Computed values

DFT-PBEsol predicts that a Cl-on-C substitution (next to 3 Al and 3 Zr) in Al4Zr2C5 in R-3m (1 out of 20) has a density of states within about 0.4 eV of the Fermi energy of 0.145 states/eV per atom. HISS gives a Ge-on-Ga substitution in Sr2RuGa6 in P-3 (1 out of 18) a density of states within about 0.4 eV of the Fermi energy of 0.292 states/eV per atom. r²SCAN+SOC predicts that a Zn-on-Cu substitution (site 2 of 2) in Cu3SbTe4 in I-42m (1 out of 12) has a density of states within about 0.4 eV of the Fermi energy of 0.343 states/eV per atom. BEEF-vdW predicts that a neutral F vacancy (6-fold site) in Cs2HgF5 in P4/mmm (32-atom cell) has a density of states within about 0.4 eV of the Fermi energy of 0.400 states/eV per atom. TM gives a Cd-on-Ca substitution in Ca2RhAgN in P4/mmm (1 out of 12) a density of states within about 0.4 eV of the Fermi energy of 0.392 states/eV per atom. DFT-r2SCAN predicts that ordered Ta0.5Nb0.5W3 in Cmmm has a density of states within about 0.4 eV of the Fermi energy of 0.395 states/eV per atom. rev-vdW-DF2 predicts that a Ge-on-Ga substitution (12-fold site) in SrCoGa5 in P4/mmm (1 out of 20) has a density of states within about 0.4 eV of the Fermi energy of 0.408 states/eV per atom. rev-vdW-DF2 predicts that a neutral N-on-Al antisite in Hf2AlN MAX phase (32 atoms per supercell) has a density of states within about 0.4 eV of the Fermi energy of 0.362 states/eV per atom. MS0 gives a neutral Pd-on-Sc antisite (14-fold site) in Sc4PdAu2Ga in R-3m (32 atoms per supercell) a density of states within about 0.4 eV of the Fermi energy of 0.553 states/eV per atom. DFT-HSE06 predicts that a neutral W-on-Co antisite in WMoRu5Co in Amm2 (32 atoms per supercell) has a density of states within about 0.4 eV of the Fermi energy of 0.614 states/eV per atom. DFT-PBEsol gives a neutral C vacancy (site 3 of 6) in Al4Hf2ZrC6 in R3m (52 atoms per supercell) a density of states within about 0.4 eV of the Fermi energy of 0.160 states/eV per atom. DFT-r2SCAN predicts that La2Pd3AgGe4 in C222 has a density of states within about 0.4 eV of the Fermi energy of 0.457 states/eV per atom. BEEF-vdW predicts that HfAl2Ga in F222 has a density of states within about 0.4 eV of the Fermi energy of 0.337 states/eV per atom and a ΔE_mix vs. I4/mmm HfGa3 and I4/mmm HfAl3 of 15.66 meV atom⁻¹. DFT (LDA) gives P substituting for S (site 5 of 7) in Ta2W2S7Te in P3m1 (1 in 21) a density of states within about 0.4 eV of the Fermi energy of 0.354 states/eV per atom. DFT-r2SCAN predicts that a Ni-on-Ag substitution (6-fold site) in MgLaAg in P-62m (1 out of 9) has a density of states within about 0.4 eV of the Fermi energy of 0.912 states/eV per atom. rev-vdW-DF2 predicts that neutral interstitial B in Hf5IrNi2 in Fmmm (32 atoms per supercell) has a density of states within about 0.4 eV of the Fermi energy of 0.915 states/eV per atom.